Computed values

Crystal	Space group	Method	Remark	ΔE$_{mix}$ vs. R-3 Li$_8$HfO$_6$ and R-3 Na$_8$HfO$_6$ [meV per atom]
Na$_5$Li$_3$HfO$_6$	R3, #146	DFT-LDA	doubtful: it includes the strain energy of another functional's geometry	12.45